Computed values

LDA gives Al3Si (Pm-3m, #221) a formation enthalpy of 0.10 eV/atom.

PBEsol gives H6K2Pd (Fm-3m, #225) a formation enthalpy of -0.29 eV/atom.

HSE06 gives CaPdN (P42/mmc) a formation enthalpy of -0.49 eV/atom.

PBEsol gives N4Ta3Ti3 (P4mm, #99) a formation enthalpy of -1.24 eV/atom.

HSE06 predicts that BGaNbTa (Cm, #8) has a formation enthalpy of -0.58 eV/atom.

r2SCAN gives strontium dichloride (Pnma, #62) a formation enthalpy of -2.84 eV/atom. In the lab, SrCl2 (cubic, Fm-3m) shows a formation enthalpy of -828.9 kJ/mol, or -2.864 eV/atom (298 K).

PBEsol predicts that Pt2Sc (I4/mmm, #139) has a formation enthalpy of -0.87 eV/atom.

PET-OMat-S (machine-learned potential) predicts that ordered BaZn0.5Cd0.5 (P4/mmm, #123) has a formation enthalpy of -0.25 eV/atom.

vdW-DF2 gives In2LaSc4Te4Y (I4mm, #107) a formation enthalpy of -0.55 eV/atom.

PET-MAD-S 1.6+D3(BJ) (machine-learned potential) predicts that InRhF6 (R-3) has a formation enthalpy of -2.30 eV/atom.

N12 gives AuLiPbTe2 (P2/c, #13) (remark: doubtful: it includes the strain energy of another functional's geometry) a formation enthalpy of -0.35 eV/atom.

SOGGA predicts that FeIn2RuSc2 (Amm2, #38) has a formation enthalpy of -0.28 eV/atom.

HSE06 predicts that double perovskite GeLa2MgO6 has a formation enthalpy of -3.01 eV/atom.

PBEsol gives Lu4N2O3 (C2/m, #12) a formation enthalpy of -2.62 eV/atom.

PET-MAD-S 1.6 (machine-learned potential) gives Ir2CuZn (P4mm) a formation enthalpy of -0.04 eV/atom.

r2SCAN gives PdPt7Si4 (I-42m, #121) a formation enthalpy of -0.76 eV/atom.

r²SCAN-L gives Al3Ge2Mg3Pt (P-62m, #189) a formation enthalpy of -0.45 eV/atom.

r2SCAN gives CHfNV (I-4m2, #119) a formation enthalpy of -1.11 eV/atom.

PBEsol gives Pb2LaNbO6 (I4/m) a formation enthalpy of -2.23 eV/atom.

PBEsol gives HgMgMn2Te4 (Pm, #6) (remark: not the ground state) a formation enthalpy of -0.17 eV/atom.

r²SCAN+D3(BJ)-ATM gives Ba2CdO6Te (R-3, #148) a formation enthalpy of -2.22 eV/atom.

optPBE-vdW predicts that ordered Mg0.5Cd0.5S (Pc, #7) has a formation enthalpy of -1.12 eV/atom.

PET-OMat-S (machine-learned potential) gives CuHg3Al8 (Pm-3m) a formation enthalpy of 0.06 eV/atom.

HSE06 gives Mg2NiSc2 (I4/mmm, #139) a formation enthalpy of -0.25 eV/atom.

r2SCAN gives Br5InK4 (I4/m, #87) a formation enthalpy of -1.82 eV/atom.

RPA@r²SCAN gives B4CaTi (P6/mmm, #191) a formation enthalpy of -0.58 eV/atom.

HSE06 gives ScRhZn2 (I4/mmm) (remark: doubtful: it includes the strain energy of another functional's geometry) a formation enthalpy of -0.68 eV/atom.

r2SCAN gives VTl2F4 (I4/mmm) a formation enthalpy of -2.41 eV/atom.

rVV10 gives As3Bi2P3S12 (Pm, #6) a formation enthalpy of -0.23 eV/atom.

PBEsol predicts that Cu2LaPt3 (P6/mmm, #191) has a formation enthalpy of -0.66 eV/atom.

r²SCAN+rVV10 predicts that BInNiRh2 (P4/mmm, #123) has a formation enthalpy of -0.40 eV/atom.

HSE06 predicts that Ti3Mo3SnGe (R3) (remark: doubtful: it includes the strain energy of another functional's geometry) has a formation enthalpy of -0.31 eV/atom.